Rb3PaSb3Se8 (space group R-3m) was studied in r²SCAN+rVV10, where its band centre from the valence band top (filled shells, Sb 5s) equals -9.02 eV, its electrons per atom (filled shells, Sb 5p) equals 2.3, its electrons per atom (filled shells, Se 4p) equals 4.7 and its band centre from the valence band top (filled shells, Se 4p) equals -3.23 eV.